First-principles data

crystal & symmetry & system & functional & remark & result \\
\hline
CsLaS2 & R-3m & +1.6% biaxial strain in the (11-20) plane & TASK & doubtful & directional harmonic mean hole mass ⟨1/m_h*⟩⁻¹ 1.012 m₀ \\
AgScF4 & P4/mmm & - & DFT (PBEsol) & doubtful & directional harmonic mean hole mass ⟨1/m_h*⟩⁻¹ 4.157 m₀ \\
K2CaTiSe4 & P1 & - & DFT (PBEsol) & - & directional harmonic mean hole mass ⟨1/m_h*⟩⁻¹ 0.609 m₀; relative energy vs. P2/m ordering -17.32 meV/atom \\
LaYAl2O6 & Imm2 & - & DFT (PBEsol) & doubtful & directional harmonic mean hole mass ⟨1/m_h*⟩⁻¹ 1.020 m₀ \\
K2NaZrOF5 & I4mm & - & DFT (r2SCAN) & - & directional harmonic mean hole mass ⟨1/m_h*⟩⁻¹ 4.814 m₀ \\
NaCaLuH6 & P-6 & - & r²SCAN+rVV10 & - & directional harmonic mean hole mass ⟨1/m_h*⟩⁻¹ 1.556 m₀ \\
Ca3LaNP2 & Immm & - & r²SCAN+rVV10 & doubtful & directional harmonic mean hole mass ⟨1/m_h*⟩⁻¹ 0.494 m₀ \\
C8H14O4 & P1 & +0.5% biaxial strain in the (010) plane & r²SCAN+D3(BJ) & doubtful & directional harmonic mean hole mass ⟨1/m_h*⟩⁻¹ 3.782 m₀ \\
C9H6FNO3Se & P-1 & - & r²SCAN+D3(BJ)-ATM & doubtful & directional harmonic mean hole mass ⟨1/m_h*⟩⁻¹ 3.455 m₀ \\
SrSbO3 & C2/m & - & DFT (LDA) & - & directional harmonic mean hole mass ⟨1/m_h*⟩⁻¹ 0.908 m₀ \\
Pb2HFBr2 & P-4m2 & - & MVS & - & directional harmonic mean hole mass ⟨1/m_h*⟩⁻¹ 0.615 m₀ \\
TiSi2O6 & C2 & +2.4% uniaxial strain along [010] & DFT (LDA) & doubtful & directional harmonic mean hole mass ⟨1/m_h*⟩⁻¹ 3.712 m₀ \\
K2CaCl4 & I4/mmm & - & DFT (PBEsol) & - & directional harmonic mean hole mass ⟨1/m_h*⟩⁻¹ 2.259 m₀ \\
GdTaS4 & C2/c & - & DFT (r2SCAN) & - & directional harmonic mean hole mass ⟨1/m_h*⟩⁻¹ 0.417 m₀; maximum spin magnetic moment on a single atom 6.770 μB \\
ScGe2BiTe5 & P3m1 & -1% biaxial strain in the (0001) plane & r²SCAN+rVV10 & - & directional harmonic mean hole mass ⟨1/m_h*⟩⁻¹ 0.212 m₀; total energy per atom referenced to zero strain 1.754 meV/atom; mean in-plane stress σ_∥ (positive = tensile) -0.904 GPa \\
C2N4O4S3 & C2/c & -3% biaxial strain in the (001) plane & DFT (LDA) & - & directional harmonic mean hole mass ⟨1/m_h*⟩⁻¹ 6.080 m₀ \\